Compound  Symmetry  Case  Method  Remark  Result
TiNi3  Pmmn  -  r²SCAN  -  density of states N(E) averaged over approximately E_F ± 0.2 eV 0.465 states/eV per atom; energy per atom referenced to the P63/mmc structure 58.74 meV atom⁻¹
Ta4Ti3W  P4/mmm  -  r²SCAN-L  -  density of states N(E) averaged over approximately E_F ± 0.2 eV 1.783 states/eV per atom
NbAg2  P6/mmm  +3.38% shear strain between [0001] and [1-100]  SCAN  -  density of states N(E) averaged over approximately E_F ± 0.2 eV 0.274 states/eV per atom; avg. Fermi velocity v_F 5.380 10⁵ m/s
MoCr3Al2C2  P3m1  +0.5% biaxial strain in the (10-10) plane  HSE  -  density of states N(E) averaged over approximately E_F ± 0.2 eV 0.333 states/eV per atom; ΔE vs. the undeformed cell 0.782 meV atom⁻¹; average in-plane stress (tensile positive) 2.332 GPa
CrMn2Co  Fm-3m  +2.4% biaxial strain in the (110) plane, other dimensions held  r²SCAN  -  density of states N(E) averaged over approximately E_F ± 0.2 eV 1.145 states/eV per atom; avg. Fermi velocity v_F 1.828 10⁵ m/s; electron spin polarization in an energy window around E_F 59.27 %; largest atomic spin magnetic moment 3.422 μ_B; orbital part of the moment on the most strongly magnetic element 0.011 μ_B; ΔE vs. the undeformed cell 2.438 meV atom⁻¹
anti-CdI2-type Ti2O  P-3m1  +1% uniaxial strain along [0001]  r²SCAN  -  density of states N(E) averaged over approximately E_F ± 0.2 eV 0.335 states/eV per atom; avg. Fermi velocity v_F 4.140 10⁵ m/s; ΔE vs. the undeformed cell 1.165 meV atom⁻¹; uniaxial stress (tension positive) 3.109 GPa
Ag6HgGa  P4/mmm  -  LDA (VWN)  -  density of states N(E) averaged over approximately E_F ± 0.2 eV 0.324 states/eV per atom
Sr2Zn4Ga3Sn  P-4m2  +2.4% biaxial strain in the (110) plane  r²SCAN  -  density of states N(E) averaged over approximately E_F ± 0.2 eV 0.343 states/eV per atom; ΔE vs. the undeformed cell 7.433 meV atom⁻¹; average in-plane stress (tensile positive) 2.346 GPa
CoFePtNi  P4mm  -  GGA-PBEsol  -  density of states N(E) averaged over approximately E_F ± 0.2 eV 1.027 states/eV per atom; avg. Fermi velocity v_F 2.250 10⁵ m/s; electron spin polarization in an energy window around E_F -70.28 %; largest atomic spin magnetic moment 2.851 μ_B
PdPt6  C2/m  -  r²SCAN  -  density of states N(E) averaged over approximately E_F ± 0.2 eV 1.748 states/eV per atom
NbW6Al  P4/mmm  +2.4% biaxial strain in the (001) plane, other dimensions held  r²SCAN  -  density of states N(E) averaged over approximately E_F ± 0.2 eV 0.744 states/eV per atom; ΔE vs. the undeformed cell 32.07 meV atom⁻¹; average in-plane stress (tensile positive) 12.78 GPa
Sb2AuTe4  P3m1  -  r²SCAN  -  density of states N(E) averaged over approximately E_F ± 0.2 eV 0.462 states/eV per atom
rhombohedral LaFeO3  R-3c  +2% uniaxial strain along [11-20]  GGA-PBEsol  doubtful: the cells may differ in a second way, such as a distortion that only some of them made, so their differences needn't come from the stated change  density of states N(E) averaged over approximately E_F ± 0.2 eV 0.532 states/eV per atom; electron spin polarization in an energy window around E_F -64.16 %; ΔE vs. the undeformed cell 1.946 meV atom⁻¹
cubic Laves phase EuRh2  -  -3.6% biaxial strain in the (001) plane, other dimensions held  WC  -  density of states N(E) averaged over approximately E_F ± 0.2 eV 2.354 states/eV per atom; electron spin polarization in an energy window around E_F 76.28 %; largest atomic spin magnetic moment 6.530 μ_B
In3B2P5  R-3m  -  GGA-PBEsol  -  density of states N(E) averaged over approximately E_F ± 0.2 eV 0.363 states/eV per atom
Al5N2P2As  I-4m2  on the lattice of Al5N2P2Sb  revTPSS  -  density of states N(E) averaged over approximately E_F ± 0.2 eV 0.084 states/eV per atom
PtPd2Se6  C2/m  -  HSE  -  density of states N(E) averaged over approximately E_F ± 0.2 eV 0.233 states/eV per atom
AgCoNi2  Imm2  -  MVS  -  density of states N(E) averaged over approximately E_F ± 0.2 eV 1.173 states/eV per atom; avg. Fermi velocity v_F 2.353 10⁵ m/s; electron spin polarization in an energy window around E_F -76.69 %; largest atomic spin magnetic moment 1.974 μ_B
W2Co2NiRh  C2  -0.8% biaxial strain in the (001) plane  HSE  -  density of states N(E) averaged over approximately E_F ± 0.2 eV 0.538 states/eV per atom; ΔE vs. the undeformed cell 2.941 meV atom⁻¹; average in-plane stress (tensile positive) -4.836 GPa
Ir4CoAl5  P4/mmm  -  MN15-L  -  density of states N(E) averaged over approximately E_F ± 0.2 eV 0.208 states/eV per atom; electron spin polarization in an energy window around E_F 39.29 %; largest atomic spin magnetic moment 0.865 μ_B
α-Sn  Fd-3m  -  LAK  -  density of states N(E) averaged over approximately E_F ± 0.2 eV 0.036 states/eV per atom
Rh7Al  Fm-3m  -  TPSS  -  density of states N(E) averaged over approximately E_F ± 0.2 eV 0.978 states/eV per atom
TiMnPdCd  Pmmm  +1.5% biaxial strain in the (010) plane, other dimensions held  GGA-PBEsol  doubtful  density of states N(E) averaged over approximately E_F ± 0.2 eV 0.861 states/eV per atom; avg. Fermi velocity v_F 2.709 10⁵ m/s; electron spin polarization in an energy window around E_F -45.47 %; largest atomic spin magnetic moment 2.631 μ_B; ΔE vs. the undeformed cell 4.769 meV atom⁻¹; average in-plane stress (tensile positive) 3.541 GPa
Sr2ZnGeN  P2_1/m  -  GGA-PBEsol  -  density of states N(E) averaged over approximately E_F ± 0.2 eV 0.519 states/eV per atom; shear modulus (VRH average) 27.15 GPa; E_VRH 69.21 GPa; VRH Poisson's ratio 0.274; longitudinal sound velocity v_l (polycrystalline) 4.262 km s⁻¹; speed of sound (shear waves, polycrystal) 2.377 km s⁻¹